{"formula": "Heusler Rh2MnGe", "case": "(110) slab", "xc": "PET-MAD", "transition-state energy for splitting CH4 by a learned potential, which relaxed the structures [eV]": 0.08, "adsorption energy of whole CH4 by a learned potential, which relaxed the structures [eV]": -0.30, "energy of CH4's fragments side by side by a learned potential, which relaxed the structures [eV]": -0.47}
{"formula": "LuPtP", "sg": "P-6m2", "case": "(10-11) slab", "xc": "PET-MAD", "transition-state energy for splitting CH4 by a learned potential, which relaxed the structures [eV]": 0.89, "adsorption energy of whole CH4 by a learned potential, which relaxed the structures [eV]": -0.30, "energy of CH4's fragments side by side by a learned potential, which relaxed the structures [eV]": -0.42}
{"formula": "Pd5P", "sg": "Cmcm", "case": "(130) surface", "xc": "PET-MAD", "transition-state energy for splitting CH4 by a learned potential, which relaxed the structures [eV]": 0.64, "adsorption energy of whole CH4 by a learned potential, which relaxed the structures [eV]": -0.26, "energy of CH4's fragments side by side by a learned potential, which relaxed the structures [eV]": 0.20}